Formula  Space group  Case  Functional  Remark  Lowest ω_opt(Γ) (< 0 if imaginary) [cm^-1]
Mg7Bi2  P-31m, No. 162  -  PET-MAD-S 1.6 (machine-learned potential)  -  44.53
Ca4PbBi2O2  Pmm2, No. 25  -  SevenNet-0+D3(BJ) (machine-learned potential)  -  34.76
Fe2MnB2  P4/mbm, No. 127  -  SevenNet-0 (machine-learned potential)  doubtful: it relaxed to a cell whose proportions differ from the given one's by over 8%  127.9
TlRhS2  R3m, No. 160  -  PET-OMAD-S (machine-learned potential)  -  42.07
C34H20F4O2  P-1  -  rVV10  -  53.13
BaMnS2O8  R-3  -  MACE-MPA-0 (machine-learned potential)  -  81.44
PbRhF6  R-3, No. 148  -  SevenNet-l3i5 (machine-learned potential)  -  88.18
TiSi  Cmmm  +1% uniaxial strain along [001]  SG4  -  153.3
C2As2F12N2Te4  P21/c  at 4 GPa  HSE06+D3(BJ)  -  24.53
Sc4BSb2  I4/mmm, No. 139  -  SevenNet-0 (machine-learned potential)  -  69.76
Fe2Pt3Pd2  C2/m, No. 12  -  EAM (force field)  -  69.12
NiAuAgSn2  P3m1, No. 156  -  HSE06 hybrid DFT  -  61.70
ordered Zr0.5Ti0.5NH  P4mm, No. 99  -  DFT (PBEsol)  -  -319.5
CoPt2Pd2  I4/mmm, No. 139  -  DFT (PBEsol)  -  77.71
AgCu3  Pmmn, No. 59  -  EAM (force field)  -  58.17
HgSnN2  I-42d, No. 122  -  MACE-MPA-0 (machine-learned potential)  -  50.83
C8H28F6N2O4V2  P-1, No. 2  at 1 GPa  r2SCAN+D3(BJ)  -  50.29
K2CaPbI6  Fm-3m  -  MACE-MPA-0 (machine-learned potential)  -  -53.29
ScPd5As  P4/mmm, No. 123  -  MACE-MPA-0 (machine-learned potential)  -  89.22
CoIrNiAl  Pmmm, No. 47  -  DFT (PBEsol)  -  144.9
LaIrCoSi2  I-4m2, No. 119  -  MACE-MPA-0 (machine-learned potential)  -  108.2
Sc3Ru2Ga  P4/mmm, No. 123  -  DFT (PBEsol)  -  99.83
ordered Hg0.6Zn0.4S  R3m, No. 160  -  MACE-MPA-0+D3(BJ) (machine-learned potential)  -  16.87
SrNa2SiTe4  I222, No. 23  -  PET-MAD-S 1.6 (machine-learned potential)  -  -26.05
Ga3Al2N4As  Cm  -  SevenNet-0 (machine-learned potential)  -  74.54
FeRhAl2  P4/mmm, No. 123  -  SevenNet-0 (machine-learned potential)  -  140.9
In3Sc2P5  R-3m, No. 166  -  MACE-MPA-0 (machine-learned potential)  -  45.55
GaIn2N3  Amm2, No. 38  -  PET-MAD-S 1.6 (machine-learned potential)  -  -290.1
TiAg2Al  Fm-3m  -  DFT (PBEsol)  -  114.3
CoPt  P4/nmm, No. 129  -  EAM (force field)  -  87.81
C4H15B11Br6Pb  P-1, No. 2  -  PET-MAD-S 1.6+D3(BJ) (machine-learned potential)  -  19.41
Pt16BiP  C2/m, No. 12  -  DFT (PBEsol)  -  -178.9